Computed values

crystal, symmetry, functional, remark, ΔH_mix relative to CaSn3Se4 (Pm-3m) and CaSn3S4 (Pm-3m) [meV per atom]
CaSn3Se2S2, P4/mmm, HSE03, doubtful: it includes the strain energy of another functional's geometry, 18.80